rev-vdW-DF2//r2SCAN+rVV10 run on otherwise H-covered Si(001) with a (2×1) reconstruction, reaction SiH2Cl2(g) → SiH2Cl* + Cl* (dissociative adsorption; SiH2Cl goes to the Ge atom and Cl to the Si atom) at the two atoms of one dimer (bare Si and bare Ge), cell cross-section 2.36 nm² parallel to the surface (remark: not checked against measurements) finished: reactant adsorption energy (negative if bound) = -0.42 eV, reaction energy with the separated reactants as the zero of energy, to the product = -1.88 eV
ωB97M-V//ωB97X-D3(BJ) run on gas-phase electron-impact dissociative ionization CuCl(OH2) + e⁻ → H2O⁺ + CuCl + 2e⁻ (remark: not checked against measurements) finished: thermochemical threshold at 0 K = 13.62 eV